DFT results

When PdTl2 [I4/mcm] is calculated with r²SCAN, the formation energy per atom is -0.17 eV per atom.
When orthorhombic TaPd₂ [Immm, #71] is calculated with LDA, the formation energy per atom is -0.51 eV per atom.
We ran r²SCAN on triclinic ZnMo₃S₄ [P1, #1] and found that its formation energy per atom is -0.78 eV per atom.
When orthorhombic LuCoSi [Pnma, #62] is calculated with r²SCAN, the formation energy per atom is -0.71 eV per atom.
We ran r²SCAN on tetragonal NaLi₂Sc₅W₁₀Mo₂ [P4mm, #99] and found that its formation energy per atom is 0.05 eV per atom.
As measured, Al2Si2O7 (metakaolinite) has a formation enthalpy of -792.7 kcal/mol (298 K). When monoclinic Al₂Si₂O₇ [C2/c, #15] is calculated with r²SCAN, the formation energy per atom is -3.15 eV per atom.
When orthorhombic Sr₅NiPd₂Zn₂ [Cmc2₁, #36] is calculated with r²SCAN, the formation energy per atom is -0.35 eV per atom.
When Zn5Te4S [Imm2] is calculated with r²SCAN+rVV10, the formation energy per atom is -0.59 eV per atom.
When Cu3Si (phase not stated) is measured, the formation enthalpy is -13.6 kJ/mol, or -0.0352 eV/atom. We ran r²SCAN on Cu3Si [I4/mmm] and found that its formation energy per atom is -0.04 eV per atom.
When TlNbSe2 [P-6m2] is calculated with r²SCAN+rVV10, the formation energy per atom is -0.82 eV per atom.
We ran r²SCAN on Zn5I2O12 [P312] and found that its formation energy per atom is -0.94 eV per atom.
When cubic Si₃B₂N₆ [I-43m, #217] is calculated with r²SCAN, the formation energy per atom is -1.10 eV per atom.
When tetragonal BaSrCaH₄Cl₂ [P4/nmm, #129] is calculated with r²SCAN, the formation energy per atom is -1.41 eV per atom.
When rhombohedral Hf₂ZrC₂OF [R3m, #160] is calculated with r²SCAN, the formation energy per atom is -2.05 eV per atom.
When Mg5Co2Ti7N14 [C2/m] is calculated with r²SCAN, the formation energy per atom is -1.36 eV per atom.
When tetragonal ordered Hf₀.₂₅Zr₀.₇₅O₂ [P-42m, #111] is calculated with r²SCAN, the formation energy per atom is -3.74 eV per atom.
Experimentally, BaTiO3 (P4mm) has a formation enthalpy of -1659.8 kJ/mol, or -3.4405 eV/atom (298 K). When cubic BaTiO3 [Pm-3m] is calculated with r²SCAN+rVV10, the formation energy per atom is -3.48 eV per atom.
We ran r²SCAN on LiBe2BO4 [Pnma] and found that its formation energy per atom is -2.75 eV per atom.
When tetragonal LiMg₁₄GaS₁₆ [I4/mmm, #139] is calculated with HSE06, the formation energy per atom is -1.51 eV per atom.
We ran r²SCAN+U on rhombohedral TiV₂O₇ [R-3, #148] and found that its formation energy per atom is -2.61 eV per atom.
When tetragonal TiCuAg₂ [P4/nmm, #129] is calculated with r²SCAN, the formation energy per atom is -0.05 eV per atom.
When orthorhombic Ba₃Y₂Zr₂Si₁₆N₂₈ [Cmm2, #35] is calculated with r²SCAN, the formation energy per atom is -1.37 eV per atom.
In experiments on Al2(SeO4)3 (phase not stated), the formation enthalpy is -2561.7 kJ/mol (298.15 K, crystallinity not checked, solution calorimetry). When Al2(SeO4)3 [P213] is calculated with r²SCAN, the formation energy per atom is -1.39 eV per atom.
We ran r²SCAN on orthorhombic BaThAlP₃ [Pnma, #62] and found that its formation energy per atom is -1.30 eV per atom.